Calculated properties

Compound & Space group & Case & Functional & Remark & Energy of formation [eV/atom] \\
\hline
TiCo2Al5 & I4/mmm & - & GGA-PBEsol & - & -0.51 \\
orthorhombic Al1 Au3 Ni1 Pd3 & No. 21 & - & r²SCAN & - & -0.30 \\
tetragonal Ag2 Ce1 In1 & No. 131 & - & r²SCAN & doubtful: it includes the strain energy of another functional's geometry & -0.06 \\
Hf2SnSe6 & C2/m & - & r2SCAN+rVV10 & - & -1.15 \\
cubic Cd1 Cu4 Zr1 & No. 216 & - & r²SCAN & - & -0.17 \\
Fe6GaSi & R-3m & - & GGA-PBEsol & - & -0.26 \\
LaMn2GeSi & I4mm & spins ferromagnetic & RPA@PBEsol & doubtful: it includes the strain energy of another functional's geometry & -0.53 \\
orthorhombic Al3 Ni5 & No. 65 & - & GGA-PBEsol & - & -0.58 \\